DFT results

Zr at the Al position paired with Zr at the Al position in aluminum nitride AlN (charge -1, spin 1/2, about Cs symmetry) was studied in HSE06, where its N↑ − N↓ summed over all Al atoms equals 0.20 electrons, its N↑ − N↓ summed over all N atoms equals 0.26 electrons and its N↑ − N↓ summed over all Zr atoms equals 0.53 electrons.